First-principles data

Q: What does N12 give for V6CN5 (space group #38)?
A: The theoretical E_g is 0.00 eV.

Q: What does DFT-LDA give for Ga2Al2N3As (space group #35) (remark: doubtful: it includes the strain energy of another functional's geometry)?
A: The heat of formation is -0.68 eV/atom.